{"compound": "Po3Se4S2", "space_group": "P1", "method": "optB86b-vdW", "remark": "doubtful: it includes the strain energy of another functional's geometry", "mixing enthalpy with respect to C2/m PoSe₂ and C2/m PoS₂ [meV/atom]": 8.821}